DFT results

With BEEF-vdW, we obtain for Cr2TiW2N5 in P3m1 (P3m1 order with 5% unlike pairs) (remark: doubtful: it includes the strain energy of another functional's geometry) an energy measured from that of the P3m1 ordering with an unlike-pair fraction of 10% of -18.17 meV per atom.